Q: What does rev-vdW-DF2 give for the (100) surface of NbMoO4 [I-4m2] (7.9 Å film)?
A: The density of states N(E) averaged over approximately EF ± 0.2 eV is 0.241 states/eV per atom.